Simulation summary

r²SCAN+rVV10 predicts that a free-standing (011) slab of polar orthorhombic (Pca21) ZrO<sub>2</sub> with 8 cation layers (polar axis c, with 2 × (F⁻ added on the positive face and O replaced by F on the negative face) per 38 Å² cell) (remark: not checked against measurements; it may have no barrier to the lower form; only metastable) has an eff. coordination no., cation layer 7 from the positive-polarization side of 6.5 and an eff. coordination no., cation layer 8 from the positive-polarization side of 4.8.
r²SCAN+rVV10 gives a free-standing (011) slab of polar orthorhombic (Pca21) Hf<sub>0.5</sub>Zr<sub>0.5</sub>O<sub>2</sub> with 8 cation layers (polar axis c, Hf and Zr in alternate planes, with 1 × (O replaced by NH) on each face per 37 Å² cell, faces named by its polarization as cut) (remark: not checked against measurements; the film left that phase as it relaxed, and what it became depends on the search) an eff. coordination no., cation layer 7 from the positive-polarization side of 6.4 and an eff. coordination no., cation layer 8 from the positive-polarization side of 5.6.
r²SCAN+rVV10 gives a free-standing (101) slab of polar orthorhombic (Pca21) HfO<sub>2</sub> with 8 cation layers (polar axis c, in-plane lattice relaxed, with areas as cut, bare, faces named by its polarization as cut) (remark: not checked against measurements; the film left that phase as it relaxed, and what it became depends on the search) an eff. coordination no., cation layer 7 from the positive-polarization side of 6.9 and an eff. coordination no., cation layer 8 from the positive-polarization side of 5.1.